Simulation summary

At the PBEsol level, La16VSi11 in P-4 shows a net magnetic moment μ of 0.00 Bohr magnetons per atom.